- CaMn₂As₂ (P-3m1, trigonal), Bi_As, 1 in 12: r²SCAN+rVV10 total magnetization of the cell 0.000 μ_B, maximum spin magnetic moment on a single atom 4.236 μ_B
- Ga₃Al₃P₂As₄ (Pm, monoclinic): r²SCAN formation enthalpy -0.57 eV per atom
- Y₄GaN₃ (P6₃/mmc, hexagonal), neutral Nᵢ, 48-atom cell: r²SCAN+D3(BJ) DOS within ~0.4 eV of EF 0.239 states/eV per atom
- SrAuAg(110) surface (Pnma, orthorhombic), 7.9 Å film: r²SCAN surface energy σ 0.84 J/m^2
- In₃Ga₅As₈ (R3m, rhombohedral), neutral V_As (site 3 of 8), 48-atom cell, from the pure elements: r²SCAN+D4+SOC (remark: doubtful: it includes the strain energy of another functional's geometry) formation enthalpy 3.68 eV
- V₃B₃C (Cmcm, orthorhombic): PET-OMat-S (machine-learned potential) lowest zone-centre optic mode frequency (negative when imaginary) 137.5 cm^-1
- Sc5CuSe5S3 (Cm): B1WC calculated E_gap 1.94 eV
- Ga₄AlP₄Sb (Cm, monoclinic): r²SCAN effective mass of electrons 0.27 mₑ
- Ba₂CoN₂(001) surface (I4/mmm, tetragonal), 6.3 Å film: PBEsol WF 1.41 eV
- LaIr₄Ge₆, (001)-cut slab, about 9 Å thick (on the ordered crystal's own axes), with Sn for the outermost Ge: PBEsol average distance from each atom to its closest neighbor 2.539 Å, thickness d from the bottommost to the topmost atom 8.813 Å, distance from a substituted site to the nearest host atom in the film 2.757 Å
- Nb5In2 (C2/m): MACE-MPA-0 (machine-learned potential) GH 46.18 GPa, Young's modulus (Voigt–Reuss–Hill average) 124.9 GPa, ν (Hill average) 0.352, longitudinal acoustic velocity (polycrystalline average) 4.853 km/s, polycrystalline shear wave velocity 2.316 km/s, Debye temperature derived from elastic moduli 290.0 K
- CsRb₂CdF₅ (Immm, orthorhombic): r²SCAN bulk modulus B0 37 GPa
- Ca₃Ni₂Zn₂Sb₄ (P-3m1, trigonal), neutral V_Ni, 33-atom cell, from the pure elements: PET-OMat-S (machine-learned potential) formation enthalpy 0.23 eV
- HfCo2B2 (I4/mmm): PBEsol+DMFT largest long-lived d-shell local moment in the paramagnetic state 0.053 μ_B, max. d-shell μ_inst 1.423 μ_B, quasiparticle mass renormalisation 1.181
- Hf4S5Te3 (Pm), neutral Hf interstitial, 24-atom cell, from the pure elements: PET-OMAD-S+D3(BJ) (machine-learned potential) formation enthalpy -0.99 eV
- Nb₄ZnSi (P4/mcc, tetragonal): PET-OMAD-S (machine-learned potential) GH 76.63 GPa, Young's modulus (Voigt–Reuss–Hill average) 198.6 GPa, second-order elastic constant C11 241.7 GPa, second-order elastic constant C12 119.3 GPa, second-order elastic constant C13 131.6 GPa, second-order elastic constant C33 212.2 GPa
- orthorhombic cadmium diphosphide, Li_Cd, 1 in 8: LDA (remark: doubtful: it includes the strain energy of another functional's geometry) ΔE_sub 0.12 eV
- Zr₁₂C₆AsP₂Se₃ (P-62m, hexagonal): HSE06 DOS within ~0.4 eV of EF 0.294 states/eV per atom, alloy formation enthalpy from the P-6m2 parent compounds Zr₄C₂PSe and Zr₄C₂AsSe 2.359 meV atom⁻¹
- chromium pentafluoride (Pbcm, orthorhombic), substitutional vanadium on the Cr site, 1 in 4: MGGAC total magnetization of the cell 2.989 μ_B, maximum spin magnetic moment on a single atom 1.023 μ_B
- BiSeO (I4/mmm): DD-r²SCANH calculated largest gap near EF 1.072 eV, calculated E_gap (HOMO-LUMO) 1.072 eV
- gallium(II) sulfide (R-3m, rhombohedral), Li_S, 1 in 14: r²SCAN0 (remark: doubtful) total magnetization of the cell 0.495 μ_B, maximum spin magnetic moment on a single atom 0.054 μ_B
- Cd₂HgSeTe₂ (Cm, monoclinic): PET-OMAD-S (machine-learned potential) bulk modulus B0 43 GPa
- Y₂Sc₃InN₆ (Pmm2, orthorhombic), neutral V_Sc (site 3 of 3), 24-atom cell: PBEsol (remark: doubtful: the moment doesn't fit the electron count, so bands are partly filled on this k-mesh) total magnetization of the cell 0.676 μ_B, maximum spin magnetic moment on a single atom 0.215 μ_B
- Sr₂Au₃Ga₄Bi (P-4m2, tetragonal), neutral V_Ga (site 1 of 3), 30-atom cell, from the pure elements: MACE-MPA-0 (machine-learned potential) formation enthalpy 1.04 eV